DFT results

In-Ga-Zn oxide (amorphous, 2:1:1 metal atomic ratio), In atom (bonded to 5 O; 2.69 Å from the defect) at an O vacancy (charge +2; the missing O was bonded to 3 In and 1 Zn; nearest metals In at 2.2 Å, In at 2.6 Å, Zn at 2.7 Å, In at 2.7 Å and In at 3.3 Å)
functional: r²SCAN
remark: such values missed their lab check, which had only other elements; a learned potential made the glass; includes a lasting rearrangement of the glass
¹¹⁵In quadrupole coupling C_Q (eQV_zz/h): 244 MHz
EFG asymmetry parameter η: 0.58

amorphous InGaZnO4 of low density (4.75 g/cm³), In atom (bonded to 6 O; 3.78 Å from the defect) at an O vacancy holding one H (charge +1; as H on metal; the missing O was bonded to 2 Ga and 1 Zn; nearest metals Ga at 1.7 Å, Ga at 1.9 Å, Zn at 2.3 Å, Ga at 3.6 Å and In at 3.8 Å)
functional: LAK on r2SCAN geometries
remark: such values missed their lab check, which had only other elements; a learned potential made the glass
¹¹⁵In quadrupole coupling C_Q (eQV_zz/h): -90 MHz

amorphous In-Ga-Zn oxide (In:Ga:Zn = 3:2:1), In atom (bonded to 5 O; 2.47 Å from the defect) at interstitial H (charge +1; as a hydroxyl; nearest metals In at 2.5 Å, In at 2.7 Å, In at 2.7 Å, In at 2.9 Å and Ga at 2.9 Å)
functional: r²SCAN
remark: such values missed their lab check, which had only other elements; a learned potential made the glass
¹¹⁵In quadrupole coupling C_Q (eQV_zz/h): -312 MHz
EFG asymmetry parameter η: 0.20

In-Ga-Zn oxide (amorphous, 5:1:6 metal atomic ratio), In atom (bonded to 5 O; 3.32 Å from the defect) at an O vacancy (charge +2; the missing O was bonded to 3 In; nearest metals In at 2.3 Å, In at 2.5 Å, In at 3.0 Å, In at 3.2 Å and In at 3.3 Å)
functional: LAK on r2SCAN geometries
remark: such values missed their lab check, which had only other elements; a learned potential made the glass; includes a lasting rearrangement of the glass
¹¹⁵In quadrupole coupling C_Q (eQV_zz/h): 129 MHz

In-Ga-Zn oxide (amorphous, 3:1:2 metal atomic ratio), In atom (bonded to 5 O; to 6 O without the defect; 2.41 Å from the defect) at interstitial H (charge -1; as a hydroxyl; nearest metals In at 2.3 Å, In at 2.4 Å, In at 2.4 Å, In at 2.8 Å and In at 2.9 Å)
functional: r²SCAN
remark: such values missed their lab check, which had only other elements; a learned potential made the glass; it may ionize in a larger cell; metals trap two of the electrons, and in HSE06 such forms are almost never as stable as charge +1
¹¹⁵In quadrupole coupling C_Q (eQV_zz/h): 215 MHz
EFG asymmetry parameter η: 0.85

amorphous In-Zn oxide (In:Zn = 1:1), In atom (bonded to 4 O and 1 H; to 5 O without the defect; 2.17 Å from the defect) at an O vacancy holding one H (charge +1; as H on metal; the missing O was bonded to 4 In; nearest metals In at 2.1 Å, In at 2.2 Å, In at 2.8 Å, Zn at 3.2 Å and In at 3.2 Å)
functional: r²SCAN
remark: such values missed their lab check, which had only other elements; a learned potential made the glass; includes a lasting rearrangement of the glass; the sign means little, as η is near 1
¹¹⁵In quadrupole coupling C_Q (eQV_zz/h): 199 MHz
EFG asymmetry parameter η: 0.92

amorphous In-Zn-O with In:Zn = 5:1, In atom (bonded to 4 O; to 5 O without the defect; 2.61 Å from the defect) at an O vacancy (charge +2; the missing O was bonded to 3 In and 1 Zn; nearest metals Zn at 2.5 Å, In at 2.6 Å, In at 2.7 Å, In at 2.7 Å and In at 3.0 Å)
functional: LAK on r2SCAN geometries
remark: such values missed their lab check, which had only other elements; a learned potential made the glass; the sign means little, as η is near 1
¹¹⁵In quadrupole coupling C_Q (eQV_zz/h): -436 MHz

amorphous In-Ga-Zn oxide (In:Ga:Zn = 3:1:1), In atom (with a share of the trapped electrons; neighbours O at 2.21, 2.27, 2.40 and 2.50 Å; nearest metal Zn at 2.63 Å; 2.54 Å from the defect) at interstitial H (charge -1; as a hydroxyl; nearest metals In at 2.5 Å, Zn at 2.7 Å, In at 2.7 Å, In at 2.8 Å and Zn at 3.1 Å)
functional: LAK on r2SCAN geometries
remark: such values missed their lab check, which had only other elements; a learned potential made the glass; it may ionize in a larger cell; metals trap two of the electrons, and in HSE06 such forms are almost never as stable as charge +1
¹¹⁵In quadrupole coupling C_Q (eQV_zz/h): -347 MHz
EFG asymmetry parameter η: 0.49

amorphous In-Ga-Zn oxide (In:Ga:Zn = 5:1:3), In atom (neighbours O at 2.04, 2.05, 2.05, 2.24 and 2.51 Å; nearest metal Ga at 3.22 Å; 2.28 Å from the defect) at an O vacancy (charge +2; the missing O was bonded to 3 In and 1 Zn; nearest metals In at 2.3 Å, In at 2.7 Å, Zn at 2.7 Å, In at 2.8 Å and In at 3.4 Å)
functional: LAK on r2SCAN geometries
remark: such values missed their lab check, which had only other elements; a learned potential made the glass; includes a lasting rearrangement of the glass
¹¹⁵In quadrupole coupling C_Q (eQV_zz/h): 356 MHz
EFG asymmetry parameter η: 0.60

In-Ga-Zn oxide (amorphous, 4:1:1 metal atomic ratio), In atom (bonded to 5 O at 2.04 to 2.36 Å), melt-quench model no. 3, without defects
functional: r²SCAN
remark: such values missed their lab check, which had only other elements; a learned potential made the glass
¹¹⁵In quadrupole coupling C_Q (eQV_zz/h): -290 MHz
EFG asymmetry parameter η: 0.74

In-Ga-Zn oxide (amorphous, 4:2:3 metal atomic ratio), In atom (bonded to 6 O; 2.58 Å from the defect) at interstitial H (charge +1; as a hydroxyl; nearest metals Zn at 2.3 Å, In at 2.6 Å, In at 2.6 Å, Zn at 2.6 Å and In at 3.0 Å)
functional: r²SCAN
remark: such values missed their lab check, which had only other elements; a learned potential made the glass; the structure isn't a minimum in HSE06; includes a lasting rearrangement of the glass
¹¹⁵In quadrupole coupling C_Q (eQV_zz/h): 161 MHz
EFG asymmetry parameter η: 0.42

In-Ga-Zn oxide (amorphous, 10:1:1 metal atomic ratio), In atom (bonded to 5 O; to 6 O without the defect; 2.61 Å from the defect) at interstitial H (charge +1; as a hydroxyl; nearest metals In at 2.5 Å, In at 2.6 Å, In at 2.6 Å, In at 2.9 Å and In at 3.1 Å)
functional: LAK on r2SCAN geometries
remark: such values missed their lab check, which had only other elements; a learned potential made the glass
¹¹⁵In quadrupole coupling C_Q (eQV_zz/h): 148 MHz

amorphous In-Ga-O with In:Ga = 1:1, In atom (bonded to 4 O and 1 H; to 5 O without the defect; 1.97 Å from the defect) at an O vacancy holding one H (charge -1; as H on metal; the missing O was bonded to 3 In; nearest metals In at 1.6 Å, In at 2.1 Å, Ga at 3.1 Å, In at 3.5 Å and In at 3.6 Å)
functional: LAK on r2SCAN geometries
remark: such values missed their lab check, which had only other elements; a learned potential made the glass; it may ionize in a larger cell; metals trap two of the electrons, and in HSE06 such forms are almost never as stable as charge +1
¹¹⁵In quadrupole coupling C_Q (eQV_zz/h): 280 MHz

amorphous In-Ga oxide (In:Ga = 3:1), In atom (bonded to 6 O; 3.14 Å from the defect) at interstitial H (charge +1; as a hydroxyl; nearest metals Ga at 2.3 Å, In at 2.6 Å, In at 2.8 Å, In at 3.0 Å and In at 3.0 Å)
functional: LAK on r2SCAN geometries
remark: such values missed their lab check, which had only other elements; a learned potential made the glass
¹¹⁵In quadrupole coupling C_Q (eQV_zz/h): 256 MHz

In-Ga-Zn oxide (amorphous, 1:1:2 metal atomic ratio), In atom (bonded to 4 O; to 5 O without the defect; 2.88 Å from the defect) at an O vacancy holding two H (charge +2; as one H on metal and a hydroxyl; the missing O was bonded to 3 In and 1 Zn; nearest metals Zn at 1.9 Å, In at 2.0 Å, In at 2.3 Å, In at 2.9 Å and Zn at 3.7 Å)
functional: r²SCAN
remark: such values missed their lab check, which had only other elements; a learned potential made the glass
¹¹⁵In quadrupole coupling C_Q (eQV_zz/h): -382 MHz
EFG asymmetry parameter η: 0.53

amorphous In-Ga oxide (In:Ga = 2:1), In atom (bonded to 6 O at 2.08 to 2.42 Å), defect-free, quenched sample 1
functional: LAK on r2SCAN geometries
remark: such values missed their lab check, which had only other elements; a learned potential made the glass
¹¹⁵In quadrupole coupling C_Q (eQV_zz/h): 334 MHz